atomic oxygen on the Re monolayer supported on Mo(110) by the mean of r2SCAN and BEEF-vdW → Ead of O at 1/4 ML coverage -3.39 eV, swap energy of the two topmost layers of the oxygen-covered surface -0.27 eV atom⁻¹
Σ17(410) grain boundary in Cu with substitutional S at the loose site by r2SCAN (CP2K, on a learned potential's structure, mesh ang: 28, transmission mesh ang: 130) → specific resistance 0.755 fΩ m²